Simulation summary

2H-AgFeO2 in P63/mmc
functional: Boltzmann equation in r²SCAN+U
remark: without scattering by spins
r2SCAN+U Boltzmann-transport phonon thermal conductivity anisotropy factor (highest/lowest direction) at T = 300 K: 1.52
minimum over directions of the lattice thermal conductivity κl at 300 K from Boltzmann transport using r2SCAN with a Hubbard U correction: 17.87 W/m-K
κl,avg at T = 300 K from r²SCAN+U: 20.99 W/m-K

NaNi₂IO₆ in R3, rhombohedral
functional: Boltzmann equation in r²SCAN+U
remark: without scattering by spins
r2SCAN+U Boltzmann-transport phonon thermal conductivity anisotropy factor (highest/lowest direction) at T = 300 K: 1.17
minimum over directions of the lattice thermal conductivity κl at 300 K from Boltzmann transport using r2SCAN with a Hubbard U correction: 6.19 W/m-K
κl,avg at T = 300 K from r²SCAN+U: 6.90 W/m-K

BaCuCdF₇ in P2₁/c, monoclinic
functional: Boltzmann equation in r²SCAN+U
remark: without scattering by spins
r2SCAN+U Boltzmann-transport phonon thermal conductivity anisotropy factor (highest/lowest direction) at T = 300 K: 1.14
minimum over directions of the lattice thermal conductivity κl at 300 K from Boltzmann transport using r2SCAN with a Hubbard U correction: 1.02 W/m-K
κl,avg at T = 300 K from r²SCAN+U: 1.09 W/m-K

alpha-Mn₃O₄
functional: Boltzmann equation in r²SCAN+U
remark: without scattering by spins
r2SCAN+U Boltzmann-transport phonon thermal conductivity anisotropy factor (highest/lowest direction) at T = 300 K: 1.86
minimum over directions of the lattice thermal conductivity κl at 300 K from Boltzmann transport using r2SCAN with a Hubbard U correction: 8.44 W/m-K
κl,avg at T = 300 K from r²SCAN+U: 13.3 W/m-K
expt.: thermal conductivity = 7.23 W/(m K) (ceramic, 310.9 K, bulk density 4.21 g/cm3)

NiTeO₃ in Pnma, orthorhombic
functional: Boltzmann equation in r²SCAN+U
remark: without scattering by spins
r2SCAN+U Boltzmann-transport phonon thermal conductivity anisotropy factor (highest/lowest direction) at T = 300 K: 1.10
minimum over directions of the lattice thermal conductivity κl at 300 K from Boltzmann transport using r2SCAN with a Hubbard U correction: 4.38 W/m-K
directionally averaged κL at 300 K (BTE, r2SCAN+U): 4.54 W/m-K

Li3Al2CrO6 in C2/m
functional: Boltzmann equation in r²SCAN+U
remark: without scattering by spins
r2SCAN+U Boltzmann-transport phonon thermal conductivity anisotropy factor (highest/lowest direction) at T = 300 K: 2.38
smallest principal value of the r2SCAN+U lattice thermal conductivity tensor at 300 K: 7.70 W/m-K
directionally averaged κL at 300 K (BTE, r2SCAN+U): 14.36 W/m-K

Ti3V2O9 in C2/c
functional: Boltzmann equation in r²SCAN+U
remark: without scattering by spins
r2SCAN+U Boltzmann-transport phonon thermal conductivity anisotropy factor (highest/lowest direction) at T = 300 K: 1.08
minimum over directions of the lattice thermal conductivity κl at 300 K from Boltzmann transport using r2SCAN with a Hubbard U correction: 6.43 W/m-K
directionally averaged κL at 300 K (BTE, r2SCAN+U): 6.65 W/m-K
orientationally averaged lattice contribution to the thermal conductivity for a crystallite size of 50 nm at 300 K (DFT+U, r2SCAN functional): 4.0 W/m-K

Mn₅Cr₄O₁₂ in P-1, triclinic
functional: Boltzmann equation in r²SCAN+U
remark: without scattering by spins
r2SCAN+U Boltzmann-transport phonon thermal conductivity anisotropy factor (highest/lowest direction) at T = 300 K: 1.14
minimum over directions of the lattice thermal conductivity κl at 300 K from Boltzmann transport using r2SCAN with a Hubbard U correction: 14.36 W/m-K
κl,avg at T = 300 K from r²SCAN+U: 15.4 W/m-K

Mg₃Cr₂O₇ in Cmc2₁, orthorhombic
functional: Boltzmann equation in r²SCAN+U
remark: without scattering by spins
r2SCAN+U Boltzmann-transport phonon thermal conductivity anisotropy factor (highest/lowest direction) at T = 300 K: 1.17
minimum over directions of the lattice thermal conductivity κl at 300 K from Boltzmann transport using r2SCAN with a Hubbard U correction: 4.73 W/m-K
κl,avg at T = 300 K from r²SCAN+U: 5.24 W/m-K

SrBiMnFeO₆ in R3, rhombohedral
functional: Boltzmann equation in r²SCAN+U
remark: without scattering by spins
r2SCAN+U Boltzmann-transport phonon thermal conductivity anisotropy factor (highest/lowest direction) at T = 300 K: 1.05
minimum over directions of the lattice thermal conductivity κl at 300 K from Boltzmann transport using r2SCAN with a Hubbard U correction: 2.78 W/m-K
κl,avg at T = 300 K from r²SCAN+U: 2.82 W/m-K

spinel MnFe2O4 in Fd-3m
functional: Boltzmann equation in r²SCAN+U
remark: without scattering by spins
r2SCAN+U Boltzmann-transport phonon thermal conductivity anisotropy factor (highest/lowest direction) at T = 300 K: 1.00
minimum over directions of the lattice thermal conductivity κl at 300 K from Boltzmann transport using r2SCAN with a Hubbard U correction: 17.53 W/m-K
κl,avg at T = 300 K from r²SCAN+U: 17.5 W/m-K

Ca3Cu2O5 in Immm
functional: Boltzmann equation in r²SCAN+U
remark: without scattering by spins
r2SCAN+U Boltzmann-transport phonon thermal conductivity anisotropy factor (highest/lowest direction) at T = 300 K: 1.45
minimum over directions of the lattice thermal conductivity κl at 300 K from Boltzmann transport using r2SCAN with a Hubbard U correction: 6.03 W/m-K
directionally averaged κL at 300 K (BTE, r2SCAN+U): 7.42 W/m-K
orientationally averaged lattice contribution to the thermal conductivity for a crystallite size of 20 nm at 300 K (DFT+U, r2SCAN functional): 4.44 W/m-K

triclinic FeVO₄ in P-1, triclinic
functional: Boltzmann equation in r²SCAN+U
remark: without scattering by spins
r2SCAN+U Boltzmann-transport phonon thermal conductivity anisotropy factor (highest/lowest direction) at T = 300 K: 1.16
smallest principal value of the r2SCAN+U lattice thermal conductivity tensor at 300 K: 3.21 W/m-K
directionally averaged κL at 300 K (BTE, r2SCAN+U): 3.47 W/m-K

Y₃VO₆ in R-3, rhombohedral
functional: Boltzmann equation in r²SCAN+U
remark: without scattering by spins
r2SCAN+U Boltzmann-transport phonon thermal conductivity anisotropy factor (highest/lowest direction) at T = 300 K: 1.06
minimum over directions of the lattice thermal conductivity κl at 300 K from Boltzmann transport using r2SCAN with a Hubbard U correction: 4.34 W/m-K
κl,avg at T = 300 K from r²SCAN+U: 4.50 W/m-K

Sr₃CuMnO₆ in C2/c, monoclinic
functional: Boltzmann equation in r²SCAN+U
remark: without scattering by spins
r2SCAN+U Boltzmann-transport phonon thermal conductivity anisotropy factor (highest/lowest direction) at T = 300 K: 1.62
minimum over directions of the lattice thermal conductivity κl at 300 K from Boltzmann transport using r2SCAN with a Hubbard U correction: 3.91 W/m-K
κl,avg at T = 300 K from r²SCAN+U: 5.08 W/m-K

SrCaNi(PO4)2 in P-1
functional: Boltzmann equation in r²SCAN+U
remark: without scattering by spins
r2SCAN+U Boltzmann-transport phonon thermal conductivity anisotropy factor (highest/lowest direction) at T = 300 K: 1.35
minimum over directions of the lattice thermal conductivity κl at 300 K from Boltzmann transport using r2SCAN with a Hubbard U correction: 1.66 W/m-K
κl,avg at T = 300 K from r²SCAN+U: 1.89 W/m-K